{"compound": "As3 Ba4 P1 Ru4", "space_group": "I4mm, #107", "method": "BEEF-vdW", "remark": "doubtful: it includes the strain energy of another functional's geometry", "alloy formation enthalpy from the P4/nmm parent compounds BaRuP and BaRuAs [meV per atom]": 1.521}